Computed values

We ran rev-vdW-DF2 on SiHCl adsorbed on Si-terminated ZrSi2(021) (axes c < a < b) (remark: some starts fell apart, so it may be short-lived) and found that its shortest Si-Si bond length at the adsorbate/surface interface is 2.41 Å, its shortest Si–Zr bond length between adsorbate and surface is 3.31 Å, its intramolecular Si–H bond length of the adsorbed species is 1.50 Å and its intramolecular Si–Cl bond length of the adsorbed species is 2.11 Å.

When SiI on (110)-oriented tetragonal MoSi₂ with a mixed Mo/Si terminating layer is calculated with rev-vdW-DF2, the shortest Si-Si bond length at the adsorbate/surface interface is 2.31 Å, the shortest Si–Mo bond length between adsorbate and surface is 2.91 Å, the shortest I–Mo bond length between adsorbate and surface is 2.86 Å and the intramolecular Si–I bond length of the adsorbed species is 2.76 Å.

When adsorbed SiI on Ni/Si-terminated NiSi(111) is calculated with rev-vdW-DF2, the shortest Si-Si bond length at the adsorbate/surface interface is 2.38 Å, the shortest Si–Ni bond length between adsorbate and surface is 2.52 Å and the intramolecular Si–I bond length of the adsorbed species is 2.51 Å.

We ran rev-vdW-DF2 on SiI₂ on Si-terminated C54 TiSi₂(111) with 17.6 preadsorbed Si atoms per nm² (1.36 nm² cell) (remark: the surface itself rearranges; the layer rearranges into a lower form than its reference; the layer has a lower arrangement that the search missed; the search may have missed a lower arrangement of the layer) and found that its shortest Si-Si bond length at the adsorbate/surface interface is 2.39 Å and its intramolecular I–Si bond length of the adsorbed species is 2.50 Å.

We ran rev-vdW-DF2 on SiClCH₃(ads) on Si-terminated WSi₂(112), tetragonal phase and found that its shortest Si-Si bond length at the adsorbate/surface interface is 2.28 Å, its shortest Si–W bond length between adsorbate and surface is 2.58 Å, its intramolecular C–H bond length of the adsorbed species is 1.10 Å, its intramolecular C–Si bond length of the adsorbed species is 1.88 Å and its intramolecular Si–Cl bond length of the adsorbed species is 2.12 Å.

We ran rev-vdW-DF2 on surface-bound SiHOCH₃ on silicon-terminated NbSi₂(10-12) (remark: the surface itself rearranges) and found that its shortest Si-Si bond length at the adsorbate/surface interface is 2.50 Å, its shortest Si–Nb bond length between adsorbate and surface is 2.56 Å, its shortest H–Nb bond length between adsorbate and surface is 1.97 Å, its intramolecular C–H bond length of the adsorbed species is 1.10 Å, its intramolecular C–O bond length of the adsorbed species is 1.43 Å and its intramolecular O–Si bond length of the adsorbed species is 1.64 Å.